Relaxed structures from a DFT study of interstitial H near the interface of Al2O3 on cation-terminated In0.5Ga0.5As(001)

They can include metastable forms and reference structures, such as a clean host or a free molecule. Learned potentials proposed many of the starting structures, and made any amorphous part.

A periodic cell (Al116As96Ga56H5In56O196, net moment 1 μB), relaxed in HSE06:
525
Lattice="11.849 11.7451 0 -11.849 11.7451 0 0.4268 0.5867 31.418" pbc="T T T"
In -5.326 5.629 0.017
In -5.332 17.377 0.022
Ga -2.757 3.125 0.079
O -3.982 10.571 0.124
O 7.865 10.573 0.121
In -11.349 11.843 0.072
In 0.503 11.839 0.071
Ga -2.759 14.872 0.077
Ga 2.675 3.303 0.233
Ga 2.686 15.036 0.212
In -0.421 6.604 0.269
In -0.425 18.355 0.267
In -5.704 11.791 0.458
In 6.144 11.791 0.456
Ga -8.918 9.158 0.842
Ga 2.934 9.157 0.844
Ga -2.877 9.258 0.831
Ga 8.969 9.262 0.831
As 4.405 4.734 1.518
As 4.411 16.46 1.497
As -1.579 16.451 1.647
As -1.576 4.702 1.65
As -4.298 7.441 1.748
As -4.188 13.538 1.654
As 7.661 13.536 1.654
As 1.563 7.457 1.819
As -10.143 13.402 1.826
As 1.723 13.398 1.812
As -4.303 19.194 1.75
As 1.558 19.202 1.814
As -1.286 10.756 1.865
As 10.555 10.761 1.867
As -7.405 10.616 2.011
As 4.447 10.615 2.011
In 0.067 3.21 3.107
In -5.9 15.004 3.072
In 0.085 14.958 3.077
In 5.949 14.999 3.068
Ga -2.935 6.06 3.249
Ga 3.123 6.075 3.191
Ga -2.803 12.093 3.213
Ga 9.039 12.096 3.222
Ga -2.94 17.811 3.248
Ga 3.121 17.795 3.159
In -5.825 8.948 3.268
In 6.023 8.952 3.279
In 0.103 9.105 3.302
In 0.095 20.852 3.297
Ga -8.823 12.08 3.401
Ga 3.034 12.083 3.399
As 1.708 4.618 4.629
As -4.186 10.517 4.612
As 7.653 10.526 4.627
As 1.703 16.364 4.619
As -1.514 1.83 4.704
As -4.301 4.607 4.688
As -1.519 7.566 4.673
As 4.362 7.588 4.729
As -7.361 13.54 4.715
As 4.487 13.545 4.716
As -1.483 13.576 4.67
As -4.304 16.361 4.689
As -1.527 19.317 4.674
As 4.367 19.29 4.685
As -10.151 10.524 4.783
As 1.707 10.531 4.785
In 0.062 0.303 6.149
In 0.125 6.115 6.11
Ga -2.863 9.062 6.135
Ga 8.98 9.068 6.141
In -5.782 11.976 6.108
In 6.058 11.989 6.125
In 0.069 12.051 6.143
Ga -2.858 14.96 6.143
In 0.116 17.86 6.106
Ga -2.896 3.215 6.19
Ga 3.063 3.208 6.164
In -5.845 6.119 6.154
In 5.996 6.126 6.162
Ga -8.8 9.008 6.168
Ga 3.053 9.074 6.233
Ga 3.057 14.961 6.16
As -7.389 10.464 7.54
As 1.692 1.736 7.626
As -1.484 4.675 7.617
As -4.24 7.603 7.607
As 1.675 7.585 7.642
As 7.595 7.617 7.617
As -1.502 10.542 7.6
As 4.445 10.563 7.636
As 10.332 10.55 7.612
As -4.172 13.445 7.572
As 1.685 13.492 7.624
As 7.609 13.463 7.644
As -1.502 16.432 7.611
As 4.409 16.423 7.639
As 1.664 19.327 7.635
As 4.401 4.678 7.651
Ga -8.796 11.892 8.961
In -5.74 14.965 8.985
In 0.093 3.2 9.115
Ga -2.854 6.146 9.073
Ga 3.047 6.148 9.124
In -5.828 9.063 9.098
In 0.072 9.072 9.083
In 6.014 9.082 9.109
Ga -2.85 11.994 9.095
Ga 3.053 12.025 9.092
Ga 8.981 12.002 9.108
In 0.08 14.956 9.092
In 6.012 14.952 9.096
Ga -2.868 17.902 9.08
Ga 3.047 17.883 9.1
In 0.063 20.82 9.084
As -7.1 13.13 10.198
As -4.229 4.696 10.549
As -10.186 10.556 10.535
As 1.657 10.557 10.543
As 1.617 4.751 10.58
As -1.5 7.595 10.568
As 4.421 7.601 10.58
As -4.18 10.479 10.556
As 7.615 10.537 10.579
As -1.499 13.474 10.573
As 4.412 13.497 10.566
As 10.344 13.478 10.581
As -4.242 16.44 10.553
As 1.661 16.445 10.563
As -1.507 19.345 10.574
As 4.427 19.332 10.569
H -8.004 14.156 11.249
Ga -2.86 3.245 12.023
Ga -2.862 9.021 12.036
Ga 2.999 9.062 11.988
Ga 8.968 9.052 12.042
In -5.709 11.955 12.038
In 6.048 12.057 12.021
Ga -2.86 14.981 12.01
Ga 3.032 14.982 12.003
Ga 3.011 20.8 11.969
In -5.798 6.154 12.067
In 0.07 6.185 12.103
In 6.036 6.162 12.071
In 0.086 12.007 12.067
In 11.948 12.029 12.063
In 0.093 17.901 12.077
Ga 2.887 3.437 12.213
As -7.467 10.543 13.363
As 4.398 10.53 13.366
As -1.542 10.511 13.5
As 10.329 10.512 13.494
As -4.24 13.573 13.488
As 1.651 13.568 13.484
As 7.625 13.562 13.492
As -1.49 16.406 13.539
As 4.42 16.416 13.484
As 1.667 19.4 13.547
As 1.591 1.846 13.557
As -1.498 4.671 13.559
As 4.41 4.775 13.587
As -4.205 7.596 13.583
As 1.656 7.673 13.571
As -4.198 19.337 13.579
Ga 3.074 12.034 14.769
Ga -8.784 12.054 14.779
In -5.874 9.16 14.885
In 5.989 9.156 14.887
Ga -2.872 12.06 14.901
Ga 8.991 12.052 14.9
Ga 3.056 17.878 14.94
Ga 3.05 6.211 15.021
In -5.89 14.969 15.01
In 5.974 14.958 15
Ga -2.838 6.088 15.085
In -0.051 9.031 15.066
In 0.084 14.983 15.087
Ga -2.825 17.825 15.074
In -0.034 20.76 15.053
In 0.037 3.254 15.15
As -10.255 10.723 16.226
As 1.588 10.733 16.226
As -4.409 10.78 16.312
As 7.452 10.776 16.31
As -7.336 13.249 16.347
As 4.519 13.238 16.338
As 4.512 7.636 16.431
As 4.5 19.331 16.378
As 1.75 4.736 16.512
As -1.482 13.367 16.488
As 10.345 13.357 16.521
As -4.208 16.303 16.532
As 7.631 16.303 16.536
As 1.764 16.46 16.489
As -1.458 7.467 16.685
As -1.45 19.206 16.675
Ga 2.897 9.107 17.437
Ga 2.897 20.816 17.415
Ga -3.096 9.128 17.5
Ga 8.763 9.125 17.5
Ga -8.779 14.682 17.645
Ga 3.08 14.67 17.639
In -5.44 6.465 17.8
In 6.421 6.463 17.806
In 0.412 0.523 18.02
In 0.411 12.273 18.016
Ga -2.979 14.586 18.013
Ga 8.849 14.584 18.026
O 1.537 8.032 18.175
O 1.536 19.758 18.165
In 0.499 6.221 18.325
In 6.094 12.147 18.286
In -5.753 12.155 18.29
In 0.499 17.95 18.303
O -4.471 8.177 18.394
O 7.396 8.17 18.399
O 1.623 2.144 18.594
O 1.628 13.888 18.59
O 7.842 13.247 18.943
O -3.993 13.254 18.933
H -2.24 3.735 19.045
O -7.505 15.094 18.956
O 4.347 15.092 18.954
H -2.209 15.475 19.033
O -9.01 10.029 19.095
O 2.825 10.057 19.115
O -3.083 10.171 19.124
O 8.77 10.173 19.122
O 3.388 6.032 19.527
O 3.391 17.777 19.521
Al 1.377 9.01 19.611
O -7.487 12.46 19.603
O 4.369 12.462 19.608
Al 1.38 20.741 19.599
O -6.097 10.271 19.68
O 5.753 10.267 19.678
O 0.74 4.641 19.776
Al 4.595 4.851 19.803
Al -4.611 9.309 19.763
Al 7.244 9.309 19.762
O 0.741 16.386 19.763
Al 4.597 16.595 19.799
O -5.765 17.589 19.793
O 6.084 17.59 19.79
O -0.318 9.359 19.861
O -0.187 11.785 19.934
O 11.665 11.784 19.94
O -0.313 21.103 19.853
Al 1.175 2.977 20.082
Al -1.638 10.652 20.131
Al 10.215 10.651 20.131
Al -7.783 10.803 20.148
Al 1.178 14.722 20.077
Al 4.071 10.808 20.16
O -0.033 6.974 20.476
O -0.034 18.718 20.466
Al -7.445 14.006 20.582
Al 4.406 14.009 20.584
O -0.355 2.513 20.829
Al -3.806 13.234 20.754
Al 8.038 13.231 20.761
O -0.351 14.259 20.827
O -5.544 13.965 20.904
O 6.304 13.967 20.913
Al 3.125 6.825 21.008
O 2.301 8.336 20.958
Al 3.125 18.567 21.003
O 2.3 20.076 20.954
O 2.628 2.945 21.095
O -2.246 12.246 21.117
O 9.6 12.243 21.119
O 2.628 14.691 21.092
O -4.628 8.219 21.197
O 7.222 8.219 21.197
Al 0.484 17.274 21.246
Al 0.485 5.528 21.258
Al -0.811 8.356 21.346
Al -0.809 20.098 21.339
Al -5.622 6.72 21.359
Al 6.228 6.721 21.361
O -2.233 9.548 21.412
O -7.066 15.778 21.384
O 4.782 15.781 21.382
O -2.23 21.287 21.406
O -3.247 14.852 21.503
O 8.6 14.851 21.509
Al -0.393 12.598 21.623
Al 11.453 12.597 21.626
O -8.628 10.634 21.799
O 3.23 10.635 21.812
O -4.469 11.944 21.925
O 7.377 11.944 21.931
Al -1.52 15.039 21.947
Al -5.106 15.442 21.913
Al 6.745 15.444 21.919
Al -1.522 3.294 21.951
O 2.15 5.674 22.002
O 4.583 6.936 21.989
O 2.148 17.416 21.993
O 4.582 18.68 21.986
O -0.862 4.92 22.241
O -7.508 12.952 22.173
O 4.339 12.957 22.177
O -0.859 16.665 22.234
Al 3.098 4.093 22.44
O -10.57 12.68 22.386
O 1.28 12.679 22.386
Al 3.097 15.84 22.437
O -4.885 17.192 22.355
O 6.962 17.194 22.358
O -1.921 7.403 22.473
Al -3.325 8.56 22.494
O 0.376 9.055 22.529
Al 2.193 9.263 22.477
O -1.919 19.144 22.469
Al -3.321 20.302 22.491
O 0.374 20.798 22.525
Al 2.19 21.006 22.47
Al -5.828 12.846 22.611
Al 6.018 12.85 22.615
Al -2.831 11.498 22.802
Al 9.016 11.499 22.805
Al -8.945 12.122 22.815
Al 2.906 12.124 22.819
O -0.946 11.442 23.012
O 10.901 11.441 23.014
O -0.808 2.33 23.259
O -0.807 14.076 23.257
O -5.286 14.446 23.359
O 6.561 14.449 23.365
Al -1.541 6.044 23.497
Al -1.537 17.785 23.492
O 1.637 3.754 23.61
O 2.918 8.107 23.633
O 1.638 15.499 23.609
O 2.918 19.852 23.628
O 4.187 4.763 23.699
O -3.266 9.969 23.663
O 8.584 9.966 23.659
O 4.187 16.51 23.697
Al 1.066 2.069 23.788
Al 3.839 6.568 23.803
O -4.214 7.696 23.833
O 7.636 7.693 23.831
Al -0.008 10.23 23.813
Al 1.066 13.814 23.787
Al 3.841 18.315 23.802
Al -0.009 21.972 23.81
Al -4.543 5.997 24.045
O -2.966 12.906 23.954
O 8.881 12.907 23.956
Al -4.536 17.737 24.041
O 1.823 10.333 24.069
O 1.823 22.077 24.064
O -2.869 5.188 24.247
O -2.865 16.93 24.244
O -0.065 6.367 24.442
O -5.639 12.213 24.379
O 6.208 12.214 24.381
O -9.021 13.036 24.358
O 2.827 13.036 24.361
O -0.064 18.111 24.44
Al -4.471 13.521 24.592
Al 7.376 13.521 24.597
Al 1.214 5.115 24.726
O 5.308 6.817 24.738
Al 1.216 16.86 24.725
O 5.311 18.565 24.735
Al -1.508 13.437 24.912
Al 10.341 13.437 24.913
Al -3.641 8.949 25.092
Al 8.208 8.947 25.089
Al 2.431 8.98 25.093
Al 2.431 20.725 25.089
O 0.271 1.466 25.235
O 2.659 5.947 25.25
O -0.793 9.564 25.235
O 0.271 13.209 25.234
Al -6.782 16.416 25.243
Al 5.065 16.412 25.241
O -5.021 16.54 25.243
O 6.825 16.54 25.245
O 2.66 17.693 25.249
O -0.792 21.308 25.233
O -5.463 9.557 25.399
O 6.386 9.555 25.397
O -2.341 7.573 25.549
O -2.342 19.317 25.548
Al -3.288 4.151 25.717
Al -0.416 7.777 25.704
Al -3.285 15.895 25.717
Al -0.416 19.52 25.701
O -1.583 3.37 25.795
O -1.582 15.114 25.795
Al -6.422 8.169 25.893
Al 5.427 8.168 25.893
Al -5.732 11.239 25.861
Al 6.116 11.237 25.861
Al -8.124 13.222 25.881
Al 3.725 13.22 25.883
O -3.98 14.27 26.049
O -7.202 14.79 25.966
O 4.647 14.789 25.964
O 7.868 14.271 26.053
O 1.276 8.318 26.211
O 3.757 8.764 26.211
O 1.276 20.063 26.208
O 3.757 20.511 26.207
O 1.061 4.316 26.309
O -2.067 12.256 26.289
O 9.782 12.256 26.289
O 1.062 16.061 26.308
O -7.234 11.829 26.543
O 4.615 11.826 26.543
O -3.222 9.708 26.684
O 8.626 9.708 26.681
Al -1.531 10.515 26.692
Al 10.318 10.514 26.69
Al 0.772 1.058 26.837
Al 0.772 12.803 26.836
O 4.553 5.372 26.903
O 4.554 17.116 26.901
Al 2.645 5.114 27.013
Al 2.646 16.86 27.013
O -0.684 18.319 27.05
Al -0.398 3.671 27.094
O -0.684 6.574 27.052
Al -2.447 6.661 27.051
O -5.251 7.481 27.081
O 6.596 7.481 27.083
O 0.279 11.186 27.058
O -9.424 13.24 27.12
O 2.425 13.239 27.121
Al -0.397 15.416 27.094
Al -2.446 18.406 27.05
O 0.279 22.93 27.057
O -4.866 12.063 27.216
O 6.984 12.062 27.214
O -3.113 5.061 27.255
O -3.114 16.806 27.254
Al -3.359 13.047 27.379
Al 8.491 13.046 27.378
Al 2.632 8.101 27.59
Al 2.632 19.847 27.587
Al -6.976 15.425 27.732
Al 4.873 15.424 27.73
O -0.265 2.074 27.874
O -0.266 13.819 27.874
O 1.949 6.461 27.979
Al -4.187 8.848 28.025
Al 7.661 8.849 28.022
O 1.948 18.207 27.978
Al 5.619 6.345 28.125
Al 5.62 18.089 28.122
O 3.124 3.82 28.203
O -0.993 9.46 28.202
O 3.124 15.565 28.202
O -0.994 21.207 28.201
Al 0.29 6.21 28.443
O 4.194 7.571 28.401
O -5.753 9.71 28.444
O 6.094 9.712 28.442
Al -6.404 12.135 28.353
Al 5.444 12.133 28.351
Al 0.289 17.957 28.442
O 4.194 19.317 28.396
O -2.959 7.476 28.461
O -6.914 13.858 28.471
O 4.935 13.855 28.465
O -3.085 14.436 28.526
O 8.77 14.434 28.527
O -5.576 16.379 28.476
O 6.274 16.377 28.475
O -2.96 19.222 28.458
Al 0.403 10.412 28.603
Al 0.401 22.158 28.603
O -0.071 4.5 28.687
O 1.998 9.534 28.675
Al -3.838 15.986 28.719
Al 8.013 15.983 28.719
O -0.071 16.246 28.686
O 1.996 21.28 28.674
O -2.584 12.084 28.845
O 9.265 12.082 28.843
Al -8.743 13.71 28.753
Al 3.106 13.71 28.753
O -8.105 11.913 29.139
O 3.744 11.913 29.14
Al -1.216 13.123 29.239
Al 10.63 13.125 29.238
Al -1.828 8.482 29.446
Al -6.627 8.569 29.42
Al 5.224 8.57 29.421
Al -1.831 20.229 29.444
O -3.371 9.523 29.496
O 8.475 9.523 29.493
O -5.653 7.114 29.75
O -0.376 7.194 29.674
Al -8.791 10.482 29.75
O -0.049 11.756 29.721
O -0.379 18.942 29.672
O -0.049 23.503 29.721
O 6.197 7.114 29.752
Al 3.06 10.481 29.75
Al -3.76 11.171 29.777
Al 8.087 11.171 29.775
O -5.313 12.041 29.834
O 6.535 12.042 29.832
O 1.741 2.129 29.913
O 1.738 13.871 29.909
Al 0.657 3.531 30.018
Al 0.656 15.275 30.016
O -3.528 4.754 30.44
O -3.532 16.502 30.441
O -0.944 2.673 30.556
O -7.645 9.383 30.572
O 4.208 9.384 30.573
O -0.946 14.419 30.555
H -7.7 14.99 30.682
H 4.151 14.97 30.658
O 1.503 4.636 31.072
O 1.512 16.375 31.067
O -1.391 8.788 31.175
O -9.678 10.778 31.236
O 2.172 10.773 31.236
O -1.396 20.537 31.173
